Calculated properties

Ti2Sn3O10 (space group Cmm2) was studied in r²SCAN, where its formation enthalpy equals -2.42 eV per atom.